monoclinic Bi2CaO4 [C2/c], negative charge carriers (e⁻) by r2SCAN + spin-orbit coupling => S at carrier concentration 1e+18 cm⁻³ and T = 600 K -660 μV K⁻¹, S at carrier concentration 1e+19 cm⁻³ and T = 600 K -462 μV K⁻¹, S at carrier concentration 1e+20 cm⁻³ and T = 600 K -268 μV K⁻¹, S at carrier concentration 1e+21 cm⁻³ and T = 600 K -84 μV K⁻¹
orthorhombic ZrZnBa2S5 [Cmc21], negative charge carriers (e⁻) by HSE06 + spin-orbit coupling => S at carrier concentration 1e+18 cm⁻³ and T = 600 K -571 μV K⁻¹, S at carrier concentration 1e+19 cm⁻³ and T = 600 K -373 μV K⁻¹, S at carrier concentration 1e+20 cm⁻³ and T = 600 K -182 μV K⁻¹, S at carrier concentration 1e+21 cm⁻³ and T = 600 K -36 μV K⁻¹
orthorhombic LiRb2PO4 [Cmc21], p-type transport by HSE06 + spin-orbit coupling (remark: The holes are so heavy that they may hop rather than move in bands, which the calculation assumes) => S at carrier concentration 1e+18 cm⁻³ and T = 600 K 809 μV K⁻¹, S at carrier concentration 1e+19 cm⁻³ and T = 600 K 610 μV K⁻¹, S at carrier concentration 1e+20 cm⁻³ and T = 600 K 412 μV K⁻¹, S at carrier concentration 1e+21 cm⁻³ and T = 600 K 214 μV K⁻¹
orthorhombic PdZrGe [Pnma], p-type transport by r2SCAN + spin-orbit coupling (remark: The undoped crystal's own electrons and holes change the coefficient by 10 μV/K or more up to 10²⁰ per cm³ at 300 K, up to 10²¹ at 600 K and up to 10²¹ at 900 K, and the second set's often at heavier doping and lower temperature too. Those values, of which some even have their sign reversed, hang on the overlap, and on giving electrons and holes the same relaxation time. HSE06 gives these bands no gap) => S at carrier concentration 1e+18 cm⁻³ and T = 600 K -21 μV K⁻¹, S at carrier concentration 1e+19 cm⁻³ and T = 600 K -19 μV K⁻¹, S at carrier concentration 1e+20 cm⁻³ and T = 600 K -2 μV K⁻¹, S at carrier concentration 1e+21 cm⁻³ and T = 600 K 77 μV K⁻¹
orthorhombic Co2TaScSb2 [Pmn21], negative charge carriers (e⁻) by r2SCAN + spin-orbit coupling (remark: The undoped crystal's own electrons and holes change the coefficient by 10 μV/K or more up to 10¹⁹ per cm³ at 900 K, and the second set's often at heavier doping and lower temperature too. Those values hang on the gap, and on giving electrons and holes the same relaxation time. HSE06 gives these bands a gap of 1.21 eV) => S at carrier concentration 1e+18 cm⁻³ and T = 600 K -734 μV K⁻¹, S at carrier concentration 1e+19 cm⁻³ and T = 600 K -537 μV K⁻¹, S at carrier concentration 1e+20 cm⁻³ and T = 600 K -341 μV K⁻¹, S at carrier concentration 1e+21 cm⁻³ and T = 600 K -158 μV K⁻¹
monoclinic Ta2La2O7F2 [C2/m], p-type transport by r2SCAN + spin-orbit coupling => S at carrier concentration 1e+18 cm⁻³ and T = 600 K 738 μV K⁻¹, S at carrier concentration 1e+19 cm⁻³ and T = 600 K 539 μV K⁻¹, S at carrier concentration 1e+20 cm⁻³ and T = 600 K 340 μV K⁻¹, S at carrier concentration 1e+21 cm⁻³ and T = 600 K 140 μV K⁻¹
monoclinic SnBS3 [P21/c], negative charge carriers (e⁻) by r2SCAN + spin-orbit coupling => S at carrier concentration 1e+18 cm⁻³ and T = 600 K -618 μV K⁻¹, S at carrier concentration 1e+19 cm⁻³ and T = 600 K -421 μV K⁻¹, S at carrier concentration 1e+20 cm⁻³ and T = 600 K -232 μV K⁻¹, S at carrier concentration 1e+21 cm⁻³ and T = 600 K -81 μV K⁻¹
cubic Zn2Ge3O8 [P4332], negative charge carriers (e⁻) by HSE06 + spin-orbit coupling => S at carrier concentration 1e+18 cm⁻³ and T = 600 K -429 μV K⁻¹, S at carrier concentration 1e+19 cm⁻³ and T = 600 K -237 μV K⁻¹, S at carrier concentration 1e+20 cm⁻³ and T = 600 K -83 μV K⁻¹